Task: estimate the r²SCAN+rVV10 result for NH adsorbed on bare Ru(0001) (coverage 0.99 per nm², intact).
Answer: shortest bond from adsorbate N to surface Ru 2.00 Å and largest N-H bond length change upon adsorption -0.021 Å